Calculated properties

HSE06 on r2SCAN geometries run on amorphous oxide with a metal composition of In:Ga:Zn = 4:1:1, In atom (bonded to 6 O; 2.68 Å from the defect) (the higher in coupling of 2 such) at interstitial H (charge +1; as a hydroxyl; nearest metals In at 2.6 Å, In at 2.7 Å, In at 2.7 Å, In at 3.0 Å and In at 3.1 Å) (remark: such values missed their lab check, which had only other elements; a learned potential made the glass) finished: ¹¹⁵In NMR quadrupolar coupling parameter C_Q = 76 MHz
r2SCAN+rVV10 run on (110) face of alpha-PdCl2, top Pd atom (originally bonded to 4 Cl) carrying 2 I (the surface has 2 Cl fewer), cell area 1.55 nm² finished: Bader net atomic charge (NAC) of Pd = 0.40 e, total ligand charge from Bader analysis = 0.06 e, displacement of the Pd atom toward the vacuum = 0.24 angstrom, minimum Pd-surface bond length = 2.34 angstrom, Nb(Pd–surface), remaining = 2
DD-RSH-CAM run on PbZrO3 (Pbam), interstitial Ag (remark: this charge state isn't settled) finished: dNN(Ag–O) at q = +3 = 1.97 angstrom, dNN(Ag–O) at q = +1 = 2.21 angstrom, dNN(Ag–O) at q = -1 = 2.33 angstrom, dNN(Ag–O) at q = -3 = 2.41 angstrom, dNN(Ag–O) at q = -5 = 2.33 angstrom
r2SCAN run on 2H-MoS2, Ti_Mo–O_S, 2H polytype, at the measured lattice, charge 0, Cs symmetry, local vibrational mode: the 3rd highest of 4 (remark: may lie within the host's longitudinal optical band) finished: harmonic vibrational frequency = 488 1/cm
r2SCAN+rVV10//rev-vdW-DF2 run on reaction Cu(cod)* → Cu(cyclo[CH2CH2CHCHCH2CHCHCH])* + H* on Al/Cu-terminated η2-CuAl(001) (axes b < c < a), cod: 1,5-cyclooctadiene (remark: the same calculation in rev-vdW-DF2 missed its lab check; the barrier may be too low, as DFT didn't follow the whole path) finished: energy barrier for the surface reaction from the adsorbed initial state = 1.27 eV
r2SCAN run on a-InZnO (In:Zn = 1:1), O atom (bonded to 1 In and 3 Zn; 3.33 Å from the defect) at an O vacancy (charge 0; the missing O was bonded to 1 In and 2 Zn; nearest metals Zn at 1.4 Å, Zn at 1.7 Å, In at 1.9 Å, Zn at 3.4 Å and Zn at 3.5 Å) (remark: not checked against measurements; a learned potential made the glass; with the core hole its sign may differ) finished: initial-state O 1s core-level binding energy shift relative to the O average in the defect-free film = 0.11 eV, ΔEB(O 1s, initial state) with respect to the same site in the defect-free cell = 0.04 eV
PBEsol ΔSCF on r2SCAN+rVV10 geometries run on adsorbate-free Pd (111) facet, C atom (in C5MoO5; bonded to O, and to 3 Pd of the surface) of reacted Mo(CO)6 (split into C5MoO5 (on Pd) and CO (on Pd)), 0.95 nm⁻² coverage (remark: its lab check passed, but had no case like this; other products may be lower) finished: C 1s binding energy (referenced to the Fermi level, calibrated to one measured line) = 285.75 eV
harmonic transition-state theory on RPBE//rev-vdW-DF2 run on reaction Al(C2H5)2(Cp)* → Al(C2H5)(Cp)* + C2H5* on Al-terminated Ni2Al3(10-11) (remark: an adsorbate's ring lies on the surface, and has nearly left its metal; no saddle was found on the path) finished: log10 of the forward rate constant in s⁻¹ at 200 °C = 8.6, log10 of the forward rate constant in s⁻¹ at 300 °C = 9.2, log10 of the forward rate constant in s⁻¹ at 400 °C = 9.7, log10 of the backward rate constant in site⁻¹ s⁻¹ at 300 °C and unit coverages = 4.0
r2SCAN on HSE06 geometries run on wurtzite AlN, Zn_Al–Hf_Al, charge -1, spin 1/2, about Cs symmetry, nucleus: Al with 4 N at 1.87 to 1.91 Å, 3.26 Å from the atom with the most spin (remark: the isotropic part lacks core polarization) finished: a_iso(²⁷Al) = 37.8 MHz, b(²⁷Al) = (A∥ − A_iso)/2 = 1.82 MHz
LAK ΔSCF on r2SCAN geometries run on amorphous In-Zn oxide (In:Zn = 1:3), In atom (with a share of the trapped electrons; neighbours O at 2.11, 2.31, 2.34 and 2.34 Å; nearest metal Zn at 2.61 Å; 2.2 Å from the defect) at an O vacancy holding one H (charge -1; as H on metal; the missing O was bonded to 1 In and 3 Zn; nearest metals Zn at 1.9 Å, Zn at 2.1 Å, Zn at 2.1 Å, In at 2.2 Å and Zn at 3.1 Å) (remark: not checked against measurements; a learned potential made the glass; it may ionize in a larger cell; metals trap two of the electrons, and in HSE06 such forms are almost never as stable as charge +1; without the cell's charged background, about 0.2 eV higher per unit of positive charge) finished: ΔBE(In 3d) relative to the In mean in the defect-free film = -0.28 eV
r2SCAN ΔSCF on r2SCAN+rVV10 geometries run on (0001)-oriented wurtzite-phase ZnO, surface-hydroxylated to 5.6 bridging OH groups/nm², surface O atom (bonded to Zn, and to Zr of the adsorbate; 0.6 Å above the adsorbate-free surface's top heavy atom) beside the adsorbed product of the step O-H* + ZrCp(NMe2)3 → O-Zr(C5H5)(NMe2)2* + HNMe2, 0.92 nm⁻² coverage (remark: its lab check passed, but had no case like this; the slab has an unscreened polarization field; the slab's own field lowers the top's lines by roughly 0.2 eV against the substrate's; the product may have lower forms) finished: binding energy Eb of the oxygen 1s level with respect to the vacuum level of the surface without adsorbates (calibrated to one measured line) = 532.33 eV, oxygen 1s core-electron binding energy shift (ΔCEBE) from the same level in the substrate = -0.95 eV, O 1s core-level shift excluding final-state screening, relative to the same line of the substrate = -1.00 eV
HSE06 run on BiSbTe3 (P2/m), Ge_Sb defect, ordered compound, μi set to the pure elements (remark: an unsure finite-size correction; not checked against measurements) finished: formation energy with the Fermi level at midgap = 0.12 eV, defect charge state q (EF at midgap) = -1 e, formation energy at the VBM for charge state -1 = 0.44 eV
harmonic transition-state theory on RPBE//rev-vdW-DF2 run on the reaction MoO2I2* → MoO2I* + I* on Mo(321) precovered with 5.4 I per nm², 1.11 nm² cell (remark: the layer rearranges into a higher form than its reference, and a lower one may exist; the saddle has no imaginary mode on a rigid slab; may be too fast, as any rise to the separated fragments isn't counted) finished: log10 of the forward rate constant in s⁻¹ at 200 °C = -2.2, log10 of the forward rate constant in s⁻¹ at 300 °C = 0.4, log10 of the forward rate constant in s⁻¹ at 400 °C = 2.3
HSE06 run on BN (F-43m), interstitial B, net spin 0 μB at charge +3 and 1 μB at charge +2 (remark: one charge is never the lowest (negative U); one vibration describes it poorly; such barriers missed their lab check, and real ones can be far lower) finished: height of the crossing point above the initial-state minimum in the configuration coordinate diagram, hole capture at q = +2 = 0.42 eV
HSE06-D3(BJ) on r2SCAN+rVV10 geometries run on bilayer of MoSSe (S-Mo-Se from the bottom) on MoSSe (Se-Mo-S from the bottom) midway between AbA BcB and AbA CaC stacking, with -2% biaxial strain applied, stacking notation starts at the bottom, capitals mark anions (remark: not checked against measurements; sensitive to the layer spacing, which this method didn't relax) finished: ΔE_tot w.r.t. AbA BcB stacking = 26.04 meV per unit cell
r2SCAN run on TiO2 (P4_2/mnm), rutile type, tensile loading in the [110] direction, transverse and shear stresses relaxed finished: initial modulus of elasticity = 422 GPa
HSE06 on r2SCAN+rVV10 geometries run on vacancy-compensated Y-doped Pca2₁ HfO2, Y on 12.5% of cation sites and vacancies on 3.12% of O sites, 0% biaxial strain relative to the polar phase's (111) plane, lowest-energy orientation for this phase, one Hf28Y4O62 SQS cell (remark: not checked against measurements) finished: energy above the polar Pca2_1 film = 0.0 meV per formula unit
rev-vdW-DF2 run on B out-diffusion at Si-terminated NbSi2(10-12), B areal density 1.0 nm⁻², from the energetically preferred site 2.15–4.3 Å below the surface to that in the top 2.15 Å (remark: not checked against measurements; the saddle leads to a state with a displaced host atom) finished: overall activation energy (no ZPE) = 1.38 eV, shift in activation energy due to zero-point vibrations = -0.05 eV, rate prefactor ν at 300 °C = 1.1e+13 s⁻¹
HSE06 run on zinc-blende GaAs (F-43m), Ga_As–C_As, charge 0, spin 1/2, about Cs symmetry, nucleus: As with 4 Ga at 2.46 to 2.48 Å, 3.79 Å from the atom with the most spin, mean of 2 alike (remark: probably depends on the cell's size; the isotropic part lacks core polarization; in a test radical the isotropic part was over 25% off the all-electron value) finished: ⁷⁵As A-tensor principal value closest to zero = 8.57 MHz, ⁷⁵As principal hyperfine coupling constant of intermediate magnitude = 10.9 MHz, largest-magnitude principal value of the ⁷⁵As hyperfine tensor = 42.8 MHz
rev-vdW-DF2 run on reaction Hf(HN(CH3)2)(N(CH3)2)2N* → Hf(N(CH3)2)2N* + HN(CH3)2* on Hf/N-terminated HfN(100) (remark: this method missed its lab check; no saddle, and the path may rise further) finished: barrier along the proposed path, relative to the adsorbed reactant = 0.98 eV
rev-vdW-DF2 run on AlCl3 adsorbed on Al-terminated θ-CuAl2(001) precovered with 1.1 iPr-amd per nm², 1.83 nm² cell, iPr-amd: N,N'-diisopropylacetamidinate finished: q_Bader(ads) = -1.26 e, ΔΦ (after minus before adsorption) = 0.51 eV, highest-frequency harmonic mode of the adsorbate = 471 1/cm
HISS run on Ge dangling bond back-bonded to three O atoms near the GeO2/Ge(111) interface, a-GeO2, 5.9 Å from interface 2, EF at Ge VBM, chemical potential from the H2 molecule (remark: one site in one model; its depth differs with its charge; not checked against measurements) finished: E^f (q = +1), H-passivated site as reference = 1.02 eV
HSE06 on r2SCAN geometries run on a-GaZnO (Ga:Zn = 5:1), O atom (bonded to 2 Ga and 1 Zn at 1.83 to 1.94 Å), defect-free, melt-quenched sample 7 (remark: such values missed their lab check; a learned potential made the glass) finished: electric quadrupole coupling constant C_Q of the O-17 nucleus = 6.68 MHz
r2SCAN run on a-InGaO (In:Ga = 1:2), O atom (bonded to 2 In and 1 Ga at 1.84 to 2.09 Å), defect-free, melt-quenched sample 3 (remark: such values missed their lab check; a learned potential made the glass) finished: electric quadrupole coupling constant C_Q of the O-17 nucleus = 4.95 MHz, EFG asymmetry parameter η = 0.33